DFT results

[r2SCAN meta-GGA] Ga3AlPSb3 [Cm], -2% biaxial strain in the (010) plane: longest Ga bond length in the first coordination shell = 2.653 Å, relative change in the (010) interplanar spacing = 1.230 %